DFT results

At the RPBE//r2SCAN+rVV10 level, the ligand transfer Cl* + HI → I* + HCl, which hands I to a top Ni atom (originally bonded to 5 Cl) on NiCl₂(101̄4) facet (1.44 nm² surface cell) (remark: r2SCAN+rVV10 missed its lab check on barriers; the saddle may be that of another motion) shows an activation barrier relative to the adsorbed state of 0.57 eV, an E_TS − E_separated reactants of 0.60 eV and a reverse activation barrier relative to the adsorbed products of 0.49 eV.
At the rev-vdW-DF2//r2SCAN+rVV10 level, the clean Cu(110) surface after uptake of 11.2 I atoms/nm² (0.72 nm² surface cell) (remark: a rebuilt layer, which a real surface needn't reach; r2SCAN+rVV10 missed its lab check on level shifts) shows a work function Φ of 5.59 eV and a work function change upon surface modification of 0.86 eV.